DFT results

Q: What does PBEsol give for the ruthenium impurity atom on the (111) facet of cubic Ir (space group Fm-3m) (surface: vicinal (332) (unreconstructed), step: B (close-packed, triangular microfacet), terrace width: 12.5 Å, coverage: 1 Ru/8.1 Å of step, configuration: step-attached adatom)?
A: The height relative to the unrelaxed step edge is -0.12 Å, the lateral offset from the unrelaxed step edge toward the lower terrace is 2.12 Å and the shortest Ru-Ir interatomic distance is 2.50 Å.

Task: estimate the PBEsol result for the antimony impurity atom on the (110) facet of cubic Mo (space group Im-3m) (Sb embedded in the topmost layer at the base of the step, replacing one Mo, Sb–Sb spacing 8.1 Å along the step, steps running along [1-11] between 11.5 Å terraces on non-reconstructed vicinal (5 4 -1)) (remark: the guest largely left this site as it relaxed).
Answer: height relative to the unrelaxed step edge -1.08 Å, lateral offset from the unrelaxed step edge toward the lower terrace 1.93 Å and shortest Sb-Mo interatomic distance 2.68 Å

Task: estimate the PBEsol result for atomic chlorine adsorbed on the (110) surface of cubic AlRu (space group Pm-3m) (surface: vicinal (5 4 -1) (no reconstruction), step-edge direction: [1-11], terrace width: 10.9 Å, coverage: 1 Cl per 10.3 Å of step, adsorption site: step, coordination: 1 Ru (step edge) + 1 Ru (terrace)).
Answer: height relative to the unrelaxed step edge 0.14 Å, lateral offset from the unrelaxed step edge toward the lower terrace 2.48 Å and shortest Cl-Ru interatomic distance 2.43 Å